Simulation summary

We ran r2SCAN+rVV10 on cubic TaC(100) covered by cubic TiC(100) and found that its W_sep is 4.51 J m⁻², its minimum interfacial distance is 2.15 Å and its contact potential is 0.97 eV.